Simulation summary

Q: What does r2SCAN ΔSCF on r2SCAN+rVV10 geometries give for an N atom (in C6H20GeHfN3O3; bonded to 2 C and Hf; one of 3 alike) of the adsorbed product of the step Ge-O-H* + Hf(NMe2)4 → Ge-O-Hf(NMe2)3* + HNMe2 (earlier: GeCl4 binds at O-H and loses Cl as HCl, then H2O replaces the grafted group's Cl with OH, releasing HCl (three times)) on α-cristobalite SiO2(101) with 4.9 single silanols per nm² (coverage 0.61 per nm²) (remark: its lab check passed, but had no case like this; the product may have lower forms)?
A: The E_B(N 1s) (adsorbate-free surface E_vac = 0, calibrated to one experimental line) is 402.90 eV.

Q: What does HSE06 on r2SCAN geometries give for a Zn atom (bonded to 4 O at 1.90 to 1.99 Å) in amorphous InGaZnO4 with a low mass density of 4.75 g cm⁻³ (quenched structure 5, no defects) (remark: such values missed their lab check; a learned potential made the glass; the sign means little, as η is near 1)?
A: The QCC C_Q for Zn-67 is 18.6 MHz.

Task: estimate the r2SCAN+rVV10 result for a freestanding (111)-oriented monoclinic HfO2 (P21/c) thin film with a thickness of 3 cation layers (H2O adsorbed on both faces, 4 per 49 Å² on each) (remark: not checked against measurements).
Answer: relative energy ΔE taking the bulk m-phase (P21/c) and isolated H2O at 0 K as zero -82.7 meV per cation

Q: What does transition-state theory on optB88-vdW//r2SCAN+rVV10 give for tetrakis(tert-butoxo)hafnium adsorbed on a full inhibitor layer of butylphosphonic acid (bound by BuPO3H2 → PC4H10O3* + ½ H2; 5.7 per nm²), less one molecule per cell, on bare Ru(0001) (1.57 nm² cell) (remark: not checked against measurements; the reference layer relaxed to a lower form; with estimated vibrations)?
A: The log10[k_des,mol (s⁻¹)] at 150 °C is 7.8, the log10[k_des,mol (s⁻¹)] at 250 °C is 10.3 and the log10[k_des,mol (s⁻¹)] at 350 °C is 12.0.